Calculated properties

Q: What does r²SCAN+rVV10+SOC give for GaPdMg(100) surface (Pnma) (5.8-Å-thick slab)?
A: The electron work function is 3.71 eV.

Task: estimate the TM result for a sheet of Ti2MnTe6 (C2/m) (2 layers).
Answer: electron work function 4.83 eV

Task: estimate the DFT (r2SCAN) result for the (110) surface of Zr4Ru (I4/m) (11.0 Å film).
Answer: electron work function 3.59 eV

Task: estimate the r²SCAN+SOC result for Pt2YMgSi2(11-20) surface (P-3m1) (10.5-Å-thick slab).
Answer: electron work function 4.24 eV

Task: estimate the SCAN+rVV10 result for Mo4Ta3(0001) surface (R-3m) (13.0-Å-thick slab).
Answer: electron work function 4.01 eV

Task: estimate the vdW-DF-C09 result for CuPdHf(110) surface (P4/mmm) (9.5-Å-thick slab).
Answer: electron work function 4.12 eV

Task: estimate the rVV10 result for ZnNbSc2(110) surface (P4/mmm) (8.7-Å-thick slab).
Answer: electron work function 3.99 eV

Task: estimate the DFT (LDA) result for a 2D slab of ordered Hf0.5Zr0.25Ti0.25Te2 (C2/m) (1 layer thick).
Answer: electron work function 5.04 eV